ωB97M-V//ωB97X-D3(BJ) gives gaseous GaH(AsH3) (name: (arsine)hydridogallium) a ground-state spin multiplicity of 1.
ωB97M-V//ωB97X-D3(BJ) gives gaseous IrCp(CNMe)⁺ (cation of: (cyclopentadienyl)(methyl isocyanide)iridium) a ground-state spin multiplicity of 2.